Calculated properties

scandium disilicide (ScSi2) (space group I41/amd) / r2SCAN / resistivity × MFP, worst axis 41.1 ×10⁻¹⁶ Ω m²
Ta-Cu-Zn compound TaCu2Zn3 (space group P4/mmm) / r2SCAN / resistivity × MFP, worst axis 15.1 ×10⁻¹⁶ Ω m²